Q: What does N12 give for Tl2MnF4 (I4/mmm)?
A: The lowest zone-centre optic mode frequency (negative when imaginary) is 25.69 cm^-1.

Task: estimate the PBEsol result for Hf5Ru3 (P4/mmm).
Answer: lowest zone-centre optic mode frequency (negative when imaginary) 52.09 cm^-1